Computed values

compound  system  functional  remark  O 1s binding energy shift in the initial-state approximation, relative to the O mean in the pristine film [eV]  initial-state O 1s core-level binding energy shift relative to the same atom in the defect-free structure [eV]
amorphous multicomponent oxide with In, Ga and Zn cations in a mole ratio of 1:4:1  O atom (bonded to 2 In and 1 Ga; 3.34 Å from the defect) at an O vacancy holding one H (charge +1; as H on metal; the missing O was bonded to 1 In and 2 Ga; nearest metals Ga at 1.8 Å, Ga at 1.9 Å, In at 2.4 Å, Ga at 3.2 Å and Ga at 3.5 Å)  r2SCAN meta-GGA  not checked against measurements; a learned potential made the glass; without the cell's charged background, about 0.2 eV higher per unit of positive charge; with the core hole its sign may differ  -0.15  -0.02
a-Ga-Zn-O (cation ratio Ga:Zn = 5:1)  O atom (bonded to 3 Ga; 2.91 Å from the defect) at interstitial H (charge -1; as H on metal; nearest metals Ga at 1.5 Å, Ga at 2.5 Å, Ga at 2.8 Å, Ga at 2.9 Å and Ga at 2.9 Å)  r2SCAN meta-GGA  not checked against measurements; a learned potential made the glass; usually not the lowest form at this charge; includes a lasting rearrangement of the glass; without the cell's charged background, about 0.2 eV higher per unit of positive charge; with the core hole its sign may differ  0.07  -0.06
amorphous multicomponent oxide with In, Ga and Zn cations in a mole ratio of 1:3:2  O atom (bonded to 1 Ga and 2 Zn; 2.77 Å from the defect) at an O vacancy holding two H (charge 0; as two H on metals; the missing O was bonded to 2 Ga and 2 Zn; nearest metals Zn at 1.9 Å, Ga at 2.0 Å, Ga at 2.1 Å, Zn at 2.4 Å and Zn at 3.4 Å)  r2SCAN meta-GGA  not checked against measurements; a learned potential made the glass; with the core hole its sign may differ  0.06  -0.23
amorphous multicomponent oxide with In, Ga and Zn cations in a mole ratio of 3:2:1  O atom (bonded to 2 In and 2 Ga; 2.61 Å from the defect) at an O vacancy holding one H (charge -1; as H on metal; the missing O was bonded to 2 In and 1 Ga; nearest metals Ga at 1.7 Å, In at 1.8 Å, In at 2.2 Å, Ga at 3.1 Å and Ga at 3.4 Å)  r2SCAN meta-GGA  not checked against measurements; a learned potential made the glass; it may ionize in a larger cell; metals trap two of the electrons, and in HSE06 such forms are almost never as stable as charge +1; without the cell's charged background, about 0.2 eV higher per unit of positive charge; with the core hole its sign may differ  0.01  -0.11
amorphous In-Zn oxide (In:Zn = 1:3)  O atom (bonded to 2 In and 2 Zn; 3.39 Å from the defect) at an O vacancy (charge 0; the missing O was bonded to 2 In and 2 Zn; nearest metals In at 1.5 Å, In at 2.0 Å, Zn at 2.5 Å, Zn at 2.9 Å and Zn at 3.0 Å)  r2SCAN meta-GGA  not checked against measurements; a learned potential made the glass; includes a lasting rearrangement of the glass; with the core hole its sign may differ  0.43  0.00
amorphous multicomponent oxide with In, Ga and Zn cations in a mole ratio of 1:1:4  O atom (bonded to 1 Ga and 3 Zn; 2.81 Å from the defect) at an O vacancy with one H 2.9 Å away (charge -1; as H on metal; the missing O was bonded to 4 Zn; the metals nearest to the vacant site are Zn at 1.1 Å, Zn at 1.6 Å, Zn at 2.2 Å, Zn at 3.2 Å and Zn at 3.3 Å)  r2SCAN meta-GGA  not checked against measurements; a learned potential made the glass; metals trap two of the electrons, and in HSE06 such forms are almost never as stable as charge +1; includes a lasting rearrangement of the glass; without the cell's charged background, about 0.2 eV higher per unit of positive charge; with the core hole its sign may differ  0.20  0.14
a-Ga-Zn-O (cation ratio Ga:Zn = 2:1)  O atom (bonded to 2 Ga and 1 Zn; 2.18 Å from the defect) at interstitial H (charge -1; as a hydroxyl; nearest metals Ga at 2.4 Å, Zn at 2.5 Å, Zn at 2.7 Å, Ga at 3.2 Å and Ga at 3.2 Å)  r2SCAN meta-GGA  not checked against measurements; a learned potential made the glass; metals trap two of the electrons; without the cell's charged background, about 0.2 eV higher per unit of positive charge; with the core hole its sign may differ  0.02  -0.86
a-In-Ga-O (cation ratio In:Ga = 1:2)  O atom (bonded to 2 In and 1 Ga; 3.31 Å from the defect) at an O vacancy holding two H (charge +2; as one H on metal and a hydroxyl; the missing O was bonded to 3 Ga; nearest metals Ga at 2.0 Å, Ga at 2.1 Å, Ga at 2.3 Å, Ga at 2.8 Å and Ga at 3.1 Å)  r2SCAN meta-GGA  not checked against measurements; a learned potential made the glass; without the cell's charged background, about 0.2 eV higher per unit of positive charge; with the core hole its sign may differ  0.09  -0.15
a-In-Ga-O (cation ratio In:Ga = 1:5)  O atom (bonded to 1 In and 2 Ga; to 1 In and 3 Ga without the defect; 2.69 Å from the defect) at an O vacancy holding one H (charge +1; as H on metal; the missing O was bonded to 3 Ga; nearest metals Ga at 2.0 Å, Ga at 2.1 Å, Ga at 2.2 Å, In at 3.5 Å and In at 3.7 Å)  r2SCAN meta-GGA  not checked against measurements; a learned potential made the glass; without the cell's charged background, about 0.2 eV higher per unit of positive charge; with the core hole its sign may differ  0.12  -0.15
a-In-Zn-O (cation ratio In:Zn = 2:1)  O atom (bonded to 3 In; 3.99 Å from the defect) at an O vacancy holding one H (charge -1; as H on metal; the missing O was bonded to 3 In; nearest metals In at 1.8 Å, In at 2.0 Å, In at 3.0 Å, In at 3.5 Å and Zn at 3.5 Å)  r2SCAN meta-GGA  not checked against measurements; a learned potential made the glass; it may ionize in a larger cell; metals trap two of the electrons, and in HSE06 such forms are almost never as stable as charge +1; includes a lasting rearrangement of the glass; without the cell's charged background, about 0.2 eV higher per unit of positive charge; with the core hole its sign may differ  -0.23  -0.05
amorphous Ga2O3  O atom (neighbours Ga at 1.78 Å (which has 4 O), Ga at 1.86 Å (4 O), Ga at 2.10 Å (5 O); 2.37 Å from the defect) at an O vacancy holding one H (charge +1; as H on metal; the missing O was bonded to 3 Ga; nearest metals Ga at 1.9 Å, Ga at 2.2 Å, Ga at 2.2 Å, Ga at 3.2 Å and Ga at 3.4 Å)  r2SCAN meta-GGA  not checked against measurements; a learned potential made the glass; without the cell's charged background, about 0.2 eV higher per unit of positive charge; with the core hole its sign may differ  0.30  0.68
amorphous multicomponent oxide with In, Ga and Zn cations in a mole ratio of 1:2:1  O atom (bonded to 1 In and 2 Ga; 3.03 Å from the defect) at interstitial H (charge -1; as a hydroxyl; nearest metals Zn at 2.5 Å, Zn at 2.5 Å, Ga at 2.6 Å, Ga at 2.6 Å and Ga at 2.9 Å)  r2SCAN meta-GGA  not checked against measurements; a learned potential made the glass; metals trap two of the electrons, and in HSE06 such forms are almost never as stable as charge +1; includes a lasting rearrangement of the glass; without the cell's charged background, about 0.2 eV higher per unit of positive charge; with the core hole its sign may differ  0.08  0.12